We ran PBEsol on r²SCAN+rVV10 geometries on a substrate-free brookite-type TiO2 film ((001) orientation, 3 cation layers) (orientation given in the axes of a 9.2 × 5.4 × 5.1 Å cell, both faces clean) (remark: not checked against measurements; these methods wrongly put other TiO2 phases below rutile) and found that its energy of the bulk counterpart above bulk rutile (P42/mnm) is -41.9 meV per cation.

We ran ωB97M-V//r²SCAN+rVV10 on MoO2Cl2 adsorbed on bare In0.5Ga0.5As(110) (coverage 0.69 per nm², intact) (remark: the same calculation in r2SCAN+rVV10 missed its lab check; the alloy is an ordered stand-in) and found that its electronic adsorption energy ΔE_ads, exothermic negative is -1.49 eV.